r²SCAN on HSE06 geometries run on AlN (aluminium nitride), S–Zr defect pair (S(N)–Zr(Al)), charge -1, spin 1/2, about C1 symmetry, nucleus: N with 3 Al at 1.81 to 1.86 Å and 1 Zr at 2.13 Å, 2.13 Å from the atom with the most spin (remark: the ground state is unsure; in a test radical the isotropic part was over 25% off the all-electron value) finished: isotropic ¹⁴N hyperfine coupling a = 1.73 MHz, axial ¹⁴N hyperfine coupling b (A∥ = a + 2b) = 2.05 MHz
PBEsol on HSE06 geometries run on GaN (gallium mononitride), Re on the Ga site (Re(Ga)), charge +2, spin 1, about C3v symmetry, nucleus: N with 1 Re at 1.94 Å and 3 Ga at 2.03 Å, 1.94 Å from the atom with the most spin finished: isotropic ¹⁴N hyperfine coupling a = -1.05 MHz, axial ¹⁴N hyperfine coupling b (A∥ = a + 2b) = -1.48 MHz, quadrupole coupling eQVzz/h of ¹⁴N = 0.38 MHz, net spin on the atom (in its Voronoi cell) = 0.122 electrons